Calculated properties

With PBEsol, we obtain for Li2CdSnS4 [Pmn21] (+3.6% biaxial strain in the (001) plane, other dimensions held) a calculated energy gap of 1.69 eV. Measurements on unstrained Li2CdSnS4 (Pmn21) find an optical gap of 3.26 eV (diffuse-reflectance spectroscopy).
With HSEsol, we obtain for TiGeO4 [P21/c] a calculated energy gap of 3.03 eV.
Calculations on Sc2InAlO6 [R3] with PBE0 yield a calculated energy gap of 6.23 eV.
Calculations on CsW3Cl9 [P-3] (+0.8% biaxial strain in the (0001) plane) with PBEsol yield a calculated energy gap of 0.00 eV.
Calculations on GaAl2F9 [P4/mmm] with HSE06@PBE yield a calculated energy gap of 7.94 eV.
With PBEsol, we obtain for Al4P2AsSb [Pmm2] (ε_[100] = +1.5%, uniaxial) a calculated energy gap of 0.66 eV.
Calculations on NbTi3O8 [Cmmm] with PBEsol yield a calculated energy gap of 0.00 eV.
With LDA, we obtain for Ti4CN3 [R-3m] (+0.75% equibiaxial strain in (0001)) a calculated energy gap of 0.00 eV.